Calculated properties

Q: What does HSE06 give for As on N's site next to B on Ga's site in wurtzite GaN in P63mc (charge +1, spin 1/2, about Cs symmetry, nucleus: Ga with 3 N at 1.92 to 1.93 Å and 1 As at 2.31 Å, 2.31 Å from the atom with the most spin) (remark: the isotropic part lacks core polarization)?
A: The smallest-magnitude principal value of the ⁶⁹Ga hyperfine tensor is -30.1 MHz, the intermediate-magnitude principal value of the ⁶⁹Ga hyperfine tensor is -44.2 MHz and the largest-magnitude principal value of the ⁶⁹Ga hyperfine tensor is -44.7 MHz.